{"formula": "Y2Si2O7", "sg": "Fd-3m", "xc": "DFT (PBEsol)", "softest optical mode frequency at q = 0 (negative if unstable) [1/cm]": 74.21, "direction-averaged optical dielectric constant": 4.086, "orientationally averaged refractive index in the long-wavelength limit": 2.021, "optical birefringence (extraordinary minus ordinary)": 0.000, "observed": "Y2Si2O7 (phase not stated): refractive index = 1.738 (at 589 nm, middle principal value)"}